rhombohedral CsGeCl3 by DFT-PBEsol → formation energy from the elements -1.41 eV/atom
CaMgSi (Pnma) by revPBE → formation energy from the elements -0.42 eV/atom